First-principles data

Crystal & Case & Method & Magnitude of ν_imag [cm-1] & net charge of the first reactant fragment from Hirshfeld population analysis [e] \\
\hline
the transition state of the gas-phase reaction MoOF4 + HOSiH2OSiH2OH → Mo(OSiH2OSiH2OH)(OH)F4 & singlet path; path: proton relay through the neighboring OH; second reactant: a molecular model of a pair of neighbouring silanols; surface modeled: silica & ωB97X-D3(BJ) & 318 & -0.23 \\